Simulation summary

Crystal, System, Theory, Remark, net Bader charge of the reacting Pt atom at the TS [e], net Bader charge of the reacting Hf atom at the TS [e], net Bader charge of the reacting C atom at the TS [e]
bare Pt(111) slab, "reaction HfCp2Me2 → Hf(C5H5)2Me* + Me* (HfCp2Me2 = bis(cyclopentadienyl)dimethylhafnium), lateral cell area: 1.07 nm²", r2SCAN+rVV10, its electronic state is in doubt, -0.22, 2.12, -0.22